Compound & Space group & System & Method & N(E) within ~0.4 eV of E$_F$ [states/eV per atom] \\
\hline
ScPdSn & P-62c, no. 190 & V$_{\mathrm{Pd}}^{×}$ (10-fold site), supercell of 36 atoms & HSE03 & 0.342 \\